Simulation summary

BaCaGe [#194] | r2SCAN | crystallographic density D_x 4.13 g/cc | E_coh 3.27 eV per atom | DOS at the Fermi level 0.039 per eV per atom
ordered Ba0.75Ca0.25O [#38] | r2SCAN | E_form -2.77 eV per atom
Fe3MoO6 [Ia-3] | r²SCAN+U | B_0 205 GPa
LiAlH4(102) surface [#30] | r2SCAN | surface energy 0.53 J m-2